formula	space group	functional	shear modulus [GPa]	Young's modulus [GPa]	experiment
Zr2Ga	I4/mcm	DFT-r2SCAN	58.4	149	-
Ba2Au(PO4)2	C2/m, #12	DFT-r2SCAN	23	61	-
MgTi2VN4	I-4m2, #119	DFT-PBEsol	202	484	-
Li2AlBO4	I-4	DFT-r2SCAN	78	195	-
Sc4C3	R-3m, #166	DFT-r2SCAN	60	150	-
Nb4Mn3Ge	I4/mmm, #139	DFT-r2SCAN	50	134	-
MnP-type PtGe	Pnma	DFT-r2SCAN	63	167	-
SrSiB2O6	P1	DFT-r2SCAN	51	127	-
Cr2MoO6	Pbcn, #60	DFT-r2SCAN	69	185	-
BaFe2O4	R-3m	DFT-r2SCAN	18	50	-
Ni2Cu	Immm, #71	DFT-r2SCAN	82	216	-
VMo3N4	P-6m2, #187	DFT-r2SCAN	209	527	-
Ti3V10O16	R-3m, #166	r2SCAN+U	75	196	-
ScMo2Co3Ge3	Imm2	r2SCAN+rVV10	100	255	-
cobalt(III) oxide	Pbcn, #60	DFT-r2SCAN	179	444	-
Fe2O3	Pna21	r2SCAN+U	65.6	176	Fe2O3 (R-3c): shear modulus = 91 GPa; Fe2O3 (hematite, R-3c): Young's modulus = 275 GPa